Calculated properties

[r2SCAN] Mg3CdS4 (P-43m): highest linear electro-optical (Pockels) coefficient = 0.94 pm/V, maximum n³r = 7.92 pm/V, largest n³r divided by the dielectric constant along the field = 1.16 pm/V, index of refraction = 2.033
[r²SCAN and r²SCAN+rVV10] wurtzite MgTe (No. 186): highest linear electro-optical (Pockels) coefficient = 0.65 pm/V, maximum n³r = 7.36 pm/V, largest n³r divided by the dielectric constant along the field = 0.98 pm/V
[r²SCAN and r²SCAN+rVV10] AgGaSnTe₄ (No. 82): highest linear electro-optical (Pockels) coefficient = 10.7 pm/V, maximum n³r = 367 pm/V, largest n³r divided by the dielectric constant along the field = 28.7 pm/V
[r²SCAN and r²SCAN+rVV10] Bi₂OSe₂ (No. 36): highest linear electro-optical (Pockels) coefficient = 11.3 pm/V, maximum n³r = 414 pm/V, largest n³r divided by the dielectric constant along the field = 13.1 pm/V